Formula & System & Method & Remark & Result \\
\hline
acid hydrolysis of the Si–O bond in the SiO$_2$ cluster model Si(OH)$_2$F-OSi(OH)$_3$ by aqueous H$_3$O⁺ & no further explicit waters, etchant at 1 mol/L, associative path & ωB97M-V/SMD//B3LYP-D4 & this method missed its lab check; the change with temperature is unreliable; with so few waters the barrier may be far off & Gibbs free energy barrier at 80 °C (largest rise from the reactants or any preceding minimum) 93.2 kJ mol⁻¹; log10(k$_{Eyring}$/s⁻¹) per bond at 80 °C with 1 mol/L etchant -0.9; Gibbs free energy barrier at 160 °C (largest rise from the reactants or any preceding minimum) 103.8 kJ mol⁻¹; log10(k$_{Eyring}$/s⁻¹) per bond at 160 °C with 1 mol/L etchant 0.4 \\
peroxyacetic acid/HF oxidation of the Si-Si bond in the silicon cluster model SiH(OH)$_2$-SiH$_3$, in water & 3 extra waters included explicitly, relative to the preassociated etchant at 1 M, multistep oxidation path & ωB97M-V/SMD//B3LYP-D4 & this method missed its lab check; the change with temperature is unreliable & Gibbs free energy barrier at 80 °C (largest rise from the reactants or any preceding minimum) 79.6 kJ mol⁻¹; lg(k/s⁻¹) per bond from Eyring theory at 80 °C and c(preassociated etchant) = 1 mol/L 1.1 \\
acid hydrolysis of the Ta–O bond in the Ta$_2$O$_5$ cluster model TaO(OH)$_2$-OTaO(OH)$_2$ by aqueous H$_3$O⁺ & extra explicit H2O: 3, etchant: 1 mol/L, reaction type: hydrolysis & ωB97M-V/SMD//B3LYP-D4 & this method missed its lab check; the change with temperature is unreliable; the metal has fewer neighbors than in many solids, so may react far more easily than its film; the metal may hold too few waters; ωB97M-V's barriers on metals are below measured ones; forms with a further bridge, which can be much lower, were left out & Gibbs free energy barrier at 80 °C (largest rise from the reactants or any preceding minimum) 68.3 kJ mol⁻¹; log10(k$_{Eyring}$/s⁻¹) per bond at 80 °C with 1 mol/L etchant 2.8; Gibbs free energy barrier at 160 °C (largest rise from the reactants or any preceding minimum) 69.3 kJ mol⁻¹; log10(k$_{Eyring}$/s⁻¹) per bond at 160 °C with 1 mol/L etchant 4.6 \\
cleavage of the Si–Si bond in the Si cluster model SiH$_2$(SiH$_3$)-SiH$_3$ by HF in water & cluster-continuum, 1 added explicit waters, etchant at 1 M, addition–elimination via an adduct & ωB97M-V/SMD//B3LYP-D4 & this method missed its lab check; the change with temperature is unreliable & Gibbs free energy barrier at 80 °C (largest rise from the reactants or any preceding minimum) 156.6 kJ mol⁻¹; log10(k$_{Eyring}$/s⁻¹) per bond at 80 °C with 1 mol/L etchant -10.3 \\
aqueous cleavage of the Si-O bond of Si(OSiH3)2(O⁻)-OSiH3 (a cluster model of SiO2 in an alkali) by acid hydrolysis with H3O⁺ & 1 M etchant, 3 more waters treated explicitly, associative channel & ωB97M-V/SMD//B3LYP-D4 & this method missed its lab check; the change with temperature is unreliable & Gibbs free energy barrier at 80 °C (largest rise from the reactants or any preceding minimum) 68.8 kJ mol⁻¹; log10(k$_{Eyring}$/s⁻¹) per bond at 80 °C with 1 mol/L etchant 2.7; Gibbs free energy barrier at 160 °C (largest rise from the reactants or any preceding minimum) 72.6 kJ mol⁻¹; log10(k$_{Eyring}$/s⁻¹) per bond at 160 °C with 1 mol/L etchant 4.2 \\
breaking of the Si-C bond in a cluster model of SiC or SiCO, SiF$_3$-CH$_2$Si(OH)$_3$, through acid hydrolysis with H$_3$O⁺ in water & 1 M etchant, 3 more waters treated explicitly, associative channel & ωB97M-V/SMD//B3LYP-D4 & this method missed its lab check; the change with temperature is unreliable; probably too high, as the hydronium must stay beside the bond & Gibbs free energy barrier at 80 °C (largest rise from the reactants or any preceding minimum) 197.7 kJ mol⁻¹; log10(k$_{Eyring}$/s⁻¹) per bond at 80 °C with 1 mol/L etchant -16.4; Gibbs free energy barrier at 160 °C (largest rise from the reactants or any preceding minimum) 216.2 kJ mol⁻¹; log10(k$_{Eyring}$/s⁻¹) per bond at 160 °C with 1 mol/L etchant -13.1 \\
OH⁻-mediated Ge–Si bond breaking with N(CH$_3$)$_4$⁺ participation in the SiGe model compound GeH$_3$-SiH$_3$ in water & 3 additional explicit water molecules, 1 M preassociated etchant, direct pathway without adduct formation & ωB97M-V/SMD//B3LYP-D4 & this method missed its lab check; the change with temperature is unreliable; ωB97M-V's barriers for Ge and SiGe are far above those from measured etch rates & Gibbs free energy barrier at 80 °C (largest rise from the reactants or any preceding minimum) 117.5 kJ mol⁻¹; lg(k/s⁻¹) per bond from Eyring theory at 80 °C and c(preassociated etchant) = 1 mol/L -4.5 \\
aqueous cleavage of the Ge-O bond of Ge(OH)3-OSiH3 (a cluster model of SiGe's oxide) by oxalic acid & 1 M etchant, 3 more waters treated explicitly, associative channel & ωB97M-V/SMD//B3LYP-D4 & this method missed its lab check; the change with temperature is unreliable & Gibbs free energy barrier at 80 °C (largest rise from the reactants or any preceding minimum) 63.0 kJ mol⁻¹; log10(k$_{Eyring}$/s⁻¹) per bond at 80 °C with 1 mol/L etchant 3.6 \\
the aqueous cleavage of the Si-C bond of SiF3-CH2Cl (a cluster model of a low-k film, as made or after a plasma) by OH⁻ & 3 further explicit waters, etchant at 1 mol/L, associative path & ωB97M-V/SMD//B3LYP-D4 & this method missed its lab check; the change with temperature is unreliable & Gibbs free energy barrier at 80 °C (largest rise from the reactants or any preceding minimum) 126.5 kJ mol⁻¹; log10(k$_{Eyring}$/s⁻¹) per bond at 80 °C with 1 mol/L etchant -5.8 \\
aqueous Si(OSiH$_3$)F$_2$-OSiH$_3$ + HF$_2$⁻ reaction (Si–O cleavage, SiO$_2$ cluster model) & 1 M etchant, 4 more waters treated explicitly, associative channel & ωB97M-V/SMD//B3LYP-D4 & this method missed its lab check; the change with temperature is unreliable; rough, as its top isn't a saddle & Gibbs free energy barrier at 80 °C (largest rise from the reactants or any preceding minimum) 37.0 kJ mol⁻¹; log10(k$_{Eyring}$/s⁻¹) per bond at 80 °C with 1 mol/L etchant 7.4 \\
the aqueous oxidation of the Ge-Ge bond of GeH2(GeH3)-GeH3 (a cluster model of germanium) by HO2⁻ & 6 further explicit waters, etchant at 1 mol/L, one-step oxidation & ωB97M-V/SMD//B3LYP-D4 & this method missed its lab check; the change with temperature is unreliable; probably too high, as this functional overestimates saddles with a long O-O bond; ωB97M-V's barriers for Ge and SiGe are far above those from measured etch rates & Gibbs free energy barrier at 80 °C (largest rise from the reactants or any preceding minimum) 133.0 kJ mol⁻¹; log10(k$_{Eyring}$/s⁻¹) per bond at 80 °C with 1 mol/L etchant -6.8 \\
wet-etch step in which HF in water breaks the Hf-O bond of the HfO$_2$ cluster model Hf(OH)$_3$-OHf(OH)$_3$ & 4 extra explicit H2O, [etchant] = 1 M, incoming ligand coordinates to the metal first & ωB97M-V/SMD//B3LYP-D4 & this method missed its lab check; the change with temperature is unreliable; the metal has fewer neighbors than in many solids, so may react far more easily than its film; the metal may hold too few waters; ωB97M-V's barriers on metals are below measured ones; forms with a further bridge, which can be much lower, were left out & Gibbs free energy barrier at 80 °C (largest rise from the reactants or any preceding minimum) 55.8 kJ mol⁻¹; log10(k$_{Eyring}$/s⁻¹) per bond at 80 °C with 1 mol/L etchant 4.6 \\